DFT results

## Li$_{6}$SiWSe$_{8}$ [P$\bar{4}$2m], lattice fixed to that of Li$_{6}$SiWS$_{8}$
PBE results
average distance from each atom to its closest neighbor: 2.392 Å
Se-site bond distance averaged over the first neighbor shell: 2.425 Å